DFT results

Sn substituting for Au at the unstable stacking fault for 1/6[11-2] slip on (111) in Au (Fm-3m) was studied in r²SCAN, where its QTAIM charge of Sn in the site adjacent to the fault plane equals 0.89 e, its nearest-neighbour distance of Sn at the site closest to the fault plane equals 2.872 Å, its Bader charge of Sn far from the fault equals 0.90 e, its shortest bond length of Sn in the bulk-like region away from the fault equals 2.936 Å and its ΔV_rel at a site remote from the fault plane equals 5.0 Å^3.
A Ga substitutional on Sn (Ga_Sn) in rutile SnO2 (P42/mnm) (charge -1, atom: Sn with 6 O at 2.05 to 2.09 Å, 3.1 Å from the defect) was studied in r²SCAN, where its net Bader charge on Sn in the ground state equals 2.57 e and its Sn Bader charge variation ΔQ with respect to the perfect lattice equals -0.01 e.
Within r²SCAN, Sn on N's site at the prismatic stacking fault on (11-20) in GaN (P63mc) (with a shift of 1/2[1-101], charge -1) is found to have a QTAIM charge of Sn in the site adjacent to the fault plane of -0.54 e, a nearest-neighbour distance of Sn at the site closest to the fault plane of 2.36 Å, a Bader charge of Sn far from the fault of -0.60 e and a shortest bond length of Sn in the bulk-like region away from the fault of 2.337 Å.
Within r²SCAN, interstitially incorporated Sn in amorphous Ru37Ta37N26 (relaxed from the largest voids, mean over sites) (remark: a learned potential made the glass) is found to have a Sn Bader charge at the local minimum of 0.03 e, a volume of the Bader basin of Sn at its resting site of 20.2 Å^3, a magnetic moment of Sn at rest of 0.0 Bohr magnetons and a dNN of Sn at its relaxed site of 2.48 Å.
A Sn atom (bonded to 4 F, and to 2 O of the surface) of intact adsorbed SnF4 on hydroxylated α-Al2O3(0001), with 15.3 bridging OH per nm² (coverage 0.73 per nm²) was studied in r²SCAN on r²SCAN+rVV10 geometries (remark: at best metastable, as a reacted form is lower; a bond of the surface opens), where its net Bader charge of the tin atom in the ground state equals 2.70 e, its Bader atomic charge q(Sn) in the core-hole final state, hole charge counted equals 3.07 e and its adsorbate's uptake of Bader electrons in response to core ionisation (overstates the charge transfer) equals 0.30.
Within r²SCAN, Sn on Hf's site next to interstitial N in monoclinic HfO2 (P21/c) (charge -3, on the O site with 3 Hf at 2.04 to 2.14 Å, atom: Sn with 6 O at 2.04 to 2.32 Å and 1 N at 2.14 Å, part of the defect) is found to have a net Bader charge on Sn in the ground state of 2.44 e.
Within r²SCAN, a Sn interstitial (Sn_i) in Ta2N (P-31m) is found to have a Sn Bader charge of -0.84 e, an atomic magnetic moment of tin of 0.0 Bohr magnetons, a relaxation volume of 26.8 Å^3 and a d_min(Sn-Ta) of 2.49 Å.